We ran r2SCAN-D4//ωB97X-D3(BJ) on gaseous Al(allyl)3 (name: tris(allyl)aluminium) (remark: not checked against measurements) and found that its first vertical ionization energy is 7.58 eV, its adiabatic ionisation potential (AIP) for forming the rearranged cation is 7.42 eV, its electron affinity (adiabatic, anion rearranged) is 0.47 eV and its VDE of the anion after isomerisation is 1.34 eV.
When gaseous TiF4(AsH3) (name: (arsine)tetrafluorotitanium) is calculated with ωB97M-V//ωB97X-D3(BJ) (remark: not checked against measurements), the first vertical ionization energy is 11.12 eV, the AIE (cation is a loosely bound fragment complex) is 9.48 eV, the electron affinity at the fixed neutral geometry is 0.70 eV, the adiabatic electron affinity is 1.81 eV and the vertical detachment energy (VDE) of the anion is 2.89 eV.
When gaseous SiHBr2I (name: dibromoiodosilane) is calculated with B2GP-PLYP-D3(BJ)//ωB97X-D3(BJ), the first vertical ionization energy is 9.92 eV and the AIE is 9.63 eV.
We ran B2GP-PLYP-D3(BJ)//ωB97X-D3(BJ) on gaseous Li(dmae) (name: (2-dimethylaminoethoxo)lithium) (remark: not checked against measurements) and found that its first vertical ionization energy is 7.71 eV and its AIE is 7.33 eV.